1. ZnSnN2 (P31m), substitutional oxygen on the nitrogen site (O_N): derived from HSE06, and from a hydrogen-like model (on r²SCAN+rVV10's band mass), and from the study of a defect (r²SCAN+rVV10, against HSE06's band edges) E_f(ionized donor, EF = E_CBM) -1.06 eV